First-principles data

| Compound | Symmetry | Case | Theory | Conduction band minimum below the vacuum level [eV] |
|---|---|---|---|---|
| BaSrF₄ | Pmn2₁ | (100) surface, thickness t = 6.0 Å | DFT (PBE) | 1.34 |